DFT results

| crystal | symmetry | case | method | remark | substitution energy [eV] |
|---|---|---|---|---|---|
| GaNi<sub>9</sub>Sr<sub>2</sub> | Cmmm | substitutional Sn on the Ga site, substituted fraction x = 1/4 | DFT-r2SCAN | doubtful | 0.40 |
| Sn<sub>3</sub>Ge<sub>3</sub>Se<sub>5</sub>Te | P3m1 | substitutional Bi on the Sn site (site 2 of 3), substituted fraction x = 1/9 | vdW-DF3-opt1 | doubtful: it includes the strain energy of another functional's geometry | 0.78 |
| W<sub>3</sub>Ta<sub>2</sub>S<sub>5</sub>Se<sub>5</sub> | Cm | substitutional Te on the Se site (site 1 of 5), substituted fraction x = 1/15 | rVV10 | - | 0.83 |
| Cu<sub>2</sub>La<sub>2</sub>O<sub>5</sub> | Pbam | substitutional Zn on the Cu site, substituted fraction x = 1/8 | DFT-PBEsol | - | -1.15 |
| Ba2PtInO6 | Fm-3m | N substituting for O, 1 in 24 | DFT-r2SCAN | - | 4.14 |
| Rh<sub>2</sub>BaSb | R-3m | substitutional Ge on the Sb site, substituted fraction x = 1/8 | DFT-r2SCAN | - | 0.34 |
| Ru<sub>3</sub>Ti<sub>2</sub>Sc | P4/mmm | substitutional Pt on the Ru site (next to 6 Ru and 8 Ti), substituted fraction x = 1/12 | PET-OMat-S (machine-learned potential) | - | -0.55 |
| MoWTa<sub>2</sub>C<sub>4</sub> | P3m1 | substitutional Nb on the Ta site (site 1 of 2), substituted fraction x = 1/8 | vdW-DF3-opt2 | doubtful: it includes the strain energy of another functional's geometry | 0.08 |
| Pt<sub>4</sub>SnS<sub>10</sub> | P-1 | substitutional Rh on the Pt site (site 2 of 2), substituted fraction x = 1/8 | DFT-HSE06 | doubtful: it includes the strain energy of another functional's geometry | 0.51 |
| pyrochlore-type In<sub>2</sub>Si<sub>2</sub>O<sub>7</sub> | - | substitutional Ge on the Si site, substituted fraction x = 1/8 | DFT-r2SCAN | - | 3.09 |
| scheelite-type MoCaO<sub>4</sub> | - | substitutional W on the Mo site, substituted fraction x = 1/8 | DFT-r2SCAN | doubtful | -0.72 |
| Ni<sub>4</sub>PtLa<sub>2</sub>Sb<sub>3</sub> | C222 | substitutional Sn on the Sb site (5-fold site), substituted fraction x = 1/9 | DFT-PBEsol | - | 0.47 |
| Cu3N | Pm-3m | Ga substituting for Cu, 1 in 24 | DFT-r2SCAN | - | 0.50 |
| 1T-NbS<sub>2</sub> | - | substitutional Ta on the Nb site, substituted fraction x = 1/9 | rVV10 | - | -0.08 |
| CaNiN | P42/mmc | B substituting for N, 1 in 8 | DFT (LDA) | doubtful: it includes the strain energy of another functional's geometry | 3.31 |
| Rh<sub>3</sub>MgB | C2 | substitutional Cu on the Mg site, substituted fraction x = 1/6 | DFT-HSE06 | - | 1.45 |
| MgHg3Se2Te2 | Pmm2 | Cu substituting for Hg (next to 2 Se and 2 Te), 1 in 12 | DFT-r2SCAN | - | 0.47 |
| Al<sub>3</sub>NbTi<sub>2</sub> | Cmmm | substitutional Zn on the Al site (next to 4 Al, 2 Nb and 6 Ti), substituted fraction x = 1/18 | DFT (LDA) | doubtful: it includes the strain energy of another functional's geometry | 0.41 |
| Pt<sub>3</sub>Cs<sub>2</sub>Se<sub>4</sub> | Fmmm | substitutional P on the Se site, substituted fraction x = 1/16 | DFT-PBEsol | - | 0.85 |
| Nb<sub>2</sub>PdS<sub>6</sub> | C2/m | substitutional W on the Nb site, substituted fraction x = 1/6 | DFT-r2SCAN | doubtful: it includes the strain energy of another functional's geometry | 1.82 |
| VTaHfSi<sub>6</sub> | P2 | substitutional Nb on the Ta site, substituted fraction x = 1/4 | vdW-DF2 | doubtful: it includes the strain energy of another functional's geometry | -0.21 |
| PtTe<sub>5</sub> | Cmmm | substitutional Sb on the Pt site, substituted fraction x = 1/6 | DFT-PBEsol | doubtful | 0.78 |
| Fe5Al8 | I-43m | Tl substituting for Al (12-fold site), 1 in 16 | BEEF-vdW | doubtful: it includes the strain energy of another functional's geometry | 2.87 |
| Sc2IrAl | Fm-3m | Hf substituting for Sc, 1 in 16 | DFT-HSE06 | - | 0.36 |
| GaIn<sub>3</sub>P<sub>4</sub> | R3m | substitutional Si on the P site (site 4 of 8), substituted fraction x = 1/24 | PET-OMat-S (machine-learned potential) | - | 1.64 |
| InScLa | P4/nmm | substitutional Zn on the In site, substituted fraction x = 1/8 | DFT-r2SCAN | - | 0.76 |
| TaIr | I41/amd | Ti substituting for Ta, 1 in 18 | r2SCAN+rVV10 | - | -0.58 |
| Pb2SeTe | R3m | P substituting for Se, 1 in 7 | SCAN | doubtful: it includes the strain energy of another functional's geometry | 2.00 |
| GaHf<sub>4</sub>GeC<sub>2</sub> | P-6m2 | substitutional Cl on the C site, substituted fraction x = 1/8 | DFT-HSE06 | - | 2.78 |
| Heusler Co2MnGa | Fm-3m | W substituting for Mn, 1 in 8 | DFT (LDA) | doubtful: it includes the strain energy of another functional's geometry | 0.11 |
| Zn<sub>2</sub>HgMg<sub>2</sub>Se<sub>5</sub> | I-4m2 | substitutional P on the Se site (next to 4 Mg), substituted fraction x = 1/25 | PET-OMat-S+D3(BJ) (machine-learned potential) | - | 2.35 |
| hexagonal HgO | - | substitutional Tl on the Hg site, substituted fraction x = 1/12 | r2SCAN+rVV10 | doubtful | -0.20 |